Simulation summary

1. ZrPtSe4 (P2/m): PBE+D3(BJ) cell parameter a 5.889 angstrom, b 3.758 angstrom, unit cell dimension c 6.024 angstrom, D_calc 7.512 g/cm^3, average nearest-neighbor distance 2.584 angstrom, ∠(a, c) of the conventional cell 93.20 degrees
2. ScInAlN3 (Imm2): PBE cell parameter a 3.127 angstrom, b 4.529 angstrom, unit cell dimension c 9.402 angstrom, D_calc 5.706 g/cm^3, average nearest-neighbor distance 2.141 angstrom, distance from scandium to the closest atom in its first coordination shell 2.155 angstrom
3. Zr2SnPtSe8, sheet, -0.8% uniaxial strain along a shortest lattice vector: LDA cell parameter a 7.402 angstrom, b 12.61 angstrom, average nearest-neighbor distance 2.561 angstrom, thickness between the outermost atoms 3.233 angstrom, distance from platinum to the closest atom in its first coordination shell 2.503 angstrom, maximum distance from Pt to its first-shell neighbors 2.543 angstrom
4. BaSrHgAs2 (P3m1), +3% uniaxial strain along [1-100]: PBEsol cell parameter a 4.696 angstrom, unit cell dimension c 8.017 angstrom, D_calc 6.373 g/cm^3, average nearest-neighbor distance 2.998 angstrom, distance from strontium to the closest atom in its first coordination shell 3.047 angstrom, maximum distance from Sr to its first-shell neighbors 3.736 angstrom